Crystal  Symmetry  Case  Method  Net spin moment of the cell [μB]  Largest spin moment on one atom [μB]
MnS  R-3m  Fe substituting for Mn, 1 in 14  DFT (r2SCAN)  0.999  4.321